{"formula": "NiCuGaAl", "sg": "F-43m, cubic", "xc": "r2SCAN meta-GGA", "nearest neighbours (Cu–Ga) [Å]": 2.52, "nearest neighbours (Ni–Al) [Å]": 2.52, "nearest neighbours (Ni–Ga) [Å]": 2.52}
{"formula": "Er2Cu2O5", "sg": "Pna2_1, orthorhombic", "xc": "r2SCAN meta-GGA", "electron density of states mass [m_e]": 12, "effective density of conduction states at 300 K [per cm³]": 9.9e+20, "distance to the next conduction band of its spin [eV]": 0.00, "hole mass [m_e]": 12, "hole density of states mass [m_e]": 11, "effective density of valence states at 300 K [per cm³]": 8.8e+20}
{"formula": "Ni3RhSe4", "sg": "P-43m", "xc": "r2SCAN meta-GGA", "field gradient Vzz (Ni) [×10²¹ V/m²]": -0.65, "field gradient's asymmetry (Ni)": 0.00, "quadrupole coupling size (Ni) [MHz]": 2.55, "highest NQR line (Ni) [MHz]": 1.27, "field gradient Vzz (Rh) [×10²¹ V/m²]": 0.00, "field gradient Vzz (Se) [×10²¹ V/m²]": 11.6}
{"formula": "Ca2LaSc", "sg": "P4mm, tetragonal", "xc": "r2SCAN meta-GGA", "nearest neighbours (La–Sc) [Å]": 3.39, "nearest neighbours (Ca–Sc) [Å]": 3.52, "nearest neighbours (Ca–Ca) [Å]": 3.85}
{"formula": "Hf2PSe", "sg": "R3m, rhombohedral", "xc": "r2SCAN meta-GGA", "elastic constant (C11) [GPa]": 200, "elastic constant (C12) [GPa]": 69.8, "elastic constant (C13) [GPa]": 106, "elastic constant (C33) [GPa]": 208, "elastic constant (C44) [GPa]": 76.5, "elastic constant (C14) [GPa]": -20.9}
{"formula": "HfNb2Mo3", "sg": "P4/mmm", "xc": "r2SCAN meta-GGA", "unscreened plasma energy of free electrons [eV]": 6.92, "least unscreened plasma energy over polarisations [eV]": 5.91, "lowest plasmon [eV]": 10.77, "plasmonic quality −ε1/ε2 at 633 nm": 0.21, "sunlight absorbed by an opaque piece [%]": 32, "daylight through a 10 nm film [%]": 24}
{"formula": "PbSe2", "sg": "Pa-3, cubic", "xc": "r2SCAN+rVV10", "distance to the next valence band [eV]": 0.00}
{"formula": "Sm2Co15Ga2", "sg": "R-3m, rhombohedral", "xc": "r2SCAN meta-GGA", "states at the Fermi level [per eV per atom]": 0.65}
{"formula": "Sr2CrMoO6", "sg": "C2/m, monoclinic", "xc": "r2SCAN+U", "Neel temperature [K]": 242, "mean field temperature [K]": 337, "Curie Weiss temperature [K]": -282, "magnon bandwidth [meV]": 131, "fastest magnon speed [km/s]": 29, "slowest magnon speed [km/s]": 20}
{"formula": "PdTl2", "sg": "I4/mcm, tetragonal", "xc": "r2SCAN meta-GGA", "states at the Fermi level per eV per atom of its element (Pd 4d)": 0.25, "states at the Fermi level per eV per atom of its element (Tl 6s)": 0.087, "states at the Fermi level per eV per atom of its element (Tl 6p)": 0.36}
{"formula": "CaPdZn", "sg": "Pnma, orthorhombic", "xc": "r2SCAN meta-GGA", "field gradient Vzz (Ca) [×10²¹ V/m²]": 0.80, "field gradient's asymmetry (Ca)": 0.28, "quadrupole coupling size (Ca) [MHz]": 0.785, "highest NQR line (Ca) [MHz]": 0.167, "field gradient Vzz (Pd) [×10²¹ V/m²]": 4.99, "field gradient's asymmetry (Pd)": 0.66}
{"formula": "CsAgAlF6", "sg": "Pnma, orthorhombic", "xc": "r2SCAN shifted to the HSE06 gap", "refractive index at long wavelengths": 1.60, "electronic permittivity": 2.57, "refractive index at 589 nm": 1.68, "birefringence at long wavelengths": 0.233, "birefringence at 589 nm": 0.362, "onset of direct absorption at 1 per μm [eV]": 2.81}